Calculated properties

When a free-standing (001) film of 10 cation layers cut from rutile (P42/mnm) TiO2 (2×2 cell, with 8 HF taken up on each face per 84 Å² cell) is calculated with r2SCAN+rVV10 (remark: not checked against measurements; sensitive to the arrangement of H), the spacing between cation layers 1 and 2 (counted from the face with the higher vacuum level) is 1.499 Å, the spacing between cation layers 2 and 3 (counted from the face with the higher vacuum level) is 1.451 Å, the spacing between cation layers 3 and 4 (counted from the face with the higher vacuum level) is 1.506 Å, the spacing between cation layers 4 and 5 (counted from the face with the higher vacuum level) is 1.449 Å, the spacing between cation layers 5 and 6 (counted from the face with the higher vacuum level) is 1.502 Å and the spacing between cation layers 6 and 7 (counted from the face with the higher vacuum level) is 1.448 Å.
When a freestanding Hf₀.₅Zr₀.₅O₂ membrane with (101) faces and 8 cation layers, derived from the polar oIII polymorph (Pca2_1) (both faces modified, each with 1 × (2 Cl replacing one O) per 37 Å² cell, Hf and Zr occupying alternate planes, polar along c) is calculated with r2SCAN+rVV10 (remark: not checked against measurements; it may have no barrier to the lower form; only metastable), the spacing between cation layers 1 and 2 (counted from the polarization's positive face) is 1.614 Å, the spacing between cation layers 2 and 3 (counted from the polarization's positive face) is 1.886 Å, the spacing between cation layers 3 and 4 (counted from the polarization's positive face) is 1.871 Å, the spacing between cation layers 4 and 5 (counted from the polarization's positive face) is 1.839 Å, the spacing between cation layers 5 and 6 (counted from the polarization's positive face) is 1.805 Å and the spacing between cation layers 6 and 7 (counted from the polarization's positive face) is 1.927 Å.
We ran r2SCAN+rVV10 on an isolated slab of 6 cation layers cleaved from bulk rutile GeO₂ (P42/mnm) along the (101) plane (2×1 slab model with a 46 Å² cross section, 2 HF added to each of its two faces) (remark: not checked against measurements) and found that its spacing between cation layers 1 and 2 (counted from the surface, mean of both faces) is 2.386 Å, its spacing between cation layers 2 and 3 (counted from the surface, mean of both faces) is 2.415 Å and its spacing between cation layers 3 and 4 (counted from the surface, mean of both faces) is 2.403 Å.
We ran r2SCAN+rVV10 on a free-standing (-201) film of 6 cation layers cut from β (C2/m) Ga2O3 (indexed on a 12.2 × 3.0 × 5.8 Å cell, 2×1 cell, with 1 × (O replaced by 2 Cl) on each face per 45 Å² cell) (remark: not checked against measurements) and found that its spacing between cation layers 1 and 2 (counted from the surface, mean of both faces) is 1.663 Å, its spacing between cation layers 2 and 3 (counted from the surface, mean of both faces) is 2.912 Å and its spacing between cation layers 3 and 4 (counted from the surface, mean of both faces) is 1.847 Å.
When an isolated (110)-oriented GaN slab with 10 cation planes, cut from the F-43m zinc blende structure (hkl for a 4.5 × 4.5 × 4.5 Å cell, 2×2 in-plane cell, +6 H₂O per face per 57 Å²) is calculated with r2SCAN+rVV10 (remark: not checked against measurements), the spacing between cation layers 1 and 2 (counted from the surface, mean of both faces) is 1.675 Å, the spacing between cation layers 2 and 3 (counted from the surface, mean of both faces) is 1.550 Å, the spacing between cation layers 3 and 4 (counted from the surface, mean of both faces) is 1.608 Å, the spacing between cation layers 4 and 5 (counted from the surface, mean of both faces) is 1.578 Å and the spacing between cation layers 5 and 6 (counted from the surface, mean of both faces) is 1.599 Å.